Task: estimate the HSE06 result for Au2Ag2SiSe4 in No. 23.
Answer: computed energy gap 1.05 eV